compound & symmetry & case & theory & IP [eV] \\
\hline
HfZr2TiSe8 & P2/m & sheet, 1 layer & optB88-vdW & 5.66 \\